1. TaCr₂Y₄SbO₁₄ (C2/m, No. 12): a learned potential, quasi-harmonic to first order, on a structure that the potential relaxed and DFT didn't average linear thermal expansion coefficient at 300 K (machine-learning potential) 7.8 ×10⁻⁶ K⁻¹, average linear CTE (300–1000 K, MLIP) 9.1 ×10⁻⁶ K⁻¹, MLIP-predicted mode-averaged Gruneisen parameter at T = 300 K 1.74, thermal pressure coefficient αK_T at 300 K (MLIP) 4.56 MPa/K